| Compound | System | Functional | Remark | Result |
|---|---|---|---|---|
| NH2/NH-terminated β-Si3N4(10-10) (4.5 NH2/nm², 4.5 NH/nm²) | etch step (*N)3SiF + HF(g) + NH3(g) → (*N)2SiF2 + *NH + NH3(g) (HF breaking the Si-N back bond, with NH3 as the proton's relay), 1.32 nm² cell | HSE06-D3(BJ)//r2SCAN+rVV10 with a ωB97M-V cluster correction | not checked against measurements | pre-reaction coadsorption energy of the two molecules (negative values indicate binding) -1.30 eV; overall reaction energy (isolated reactants to isolated products) -0.28 eV; reaction energy before product desorption (relative to isolated reactants) -0.73 eV |
| hydroxylated α-cristobalite SiO2(101) with 4.9 single silanols per nm² | etch step (*O)3Si(OH) + HF(g) + NH3(g) → (*O)3SiF + H2O(g) + NH3(g) (HF replacing OH, with NH3 as the proton's relay), 1.63 nm² cell | RPBE//r2SCAN+rVV10 | not checked against measurements; a proton is already shared or passed in the adsorbed state; other bonds change too | ΔEco-ads of the two molecules prior to reaction (negative means binding) -1.02 eV |